Calculated properties

r2SCAN+rVV10 predicts that Tl2SnCl6 (Fm-3m) has a theoretical least direct gap's slope with the logarithm of the volume of 1.44 eV. r2SCAN+rVV10 gives Al2BiSbO6 (P-1, triclinic) a theoretical least direct gap's slope with the logarithm of the volume of -0.59 eV. r²SCAN gives Mg2H(BH4)3 (R32) a theoretical least direct gap's slope with the logarithm of the volume of 1.38 eV.